Calculated properties

r2SCAN+rVV10 gives an unsupported 6-cation-layer ZrO₂ (101) slab cleaved from the tetragonal P42/nmc phase (indexed on a 3.6 × 3.6 × 5.2 Å cell, with 2 H2O taken up on each face, doped with 1 Ge for Zr per 45 Å² cell, dopants in the outermost cation layer) (remark: not checked against measurements) a mean change on doping in the bond vectors of cation layer 1 (counted from the face near the dopants) of 0.35 Å, a mean change on doping in the bond vectors of cation layer 2 (counted from the face near the dopants) of 0.08 Å, a mean change on doping in the bond vectors of cation layer 3 (counted from the face near the dopants) of 0.02 Å, a mean change on doping in the bond vectors of cation layer 4 (counted from the face near the dopants) of 0.01 Å, a mean change on doping in the bond vectors of cation layer 5 (counted from the face near the dopants) of 0.01 Å and a mean change on doping in the bond vectors of cation layer 6 (counted from the face near the dopants) of 0.00 Å.

r2SCAN+rVV10 gives a free-standing (111) slab of polar orthorhombic (Pca21) Hf₀.₅Zr₀.₅O₂ with 6 cation layers (polar axis c, Hf and Zr in alternate planes, with 1 × (OH⁻ added on the positive face and H⁺ added on the negative face), doped with 2 N for O and 1 O vacancy per 45 Å² cell, dopants in the outermost cation layer at the polarization's positive face) (remark: not checked against measurements; includes a lasting rearrangement of the host) a mean change on doping in the bond vectors of cation layer 1 (counted from the polarization's positive face) of 0.39 Å, a mean change on doping in the bond vectors of cation layer 2 (counted from the polarization's positive face) of 0.07 Å, a mean change on doping in the bond vectors of cation layer 3 (counted from the polarization's positive face) of 0.01 Å, a mean change on doping in the bond vectors of cation layer 4 (counted from the polarization's positive face) of 0.00 Å, a mean change on doping in the bond vectors of cation layer 5 (counted from the polarization's positive face) of 0.00 Å and a mean change on doping in the bond vectors of cation layer 6 (counted from the polarization's positive face) of 0.00 Å.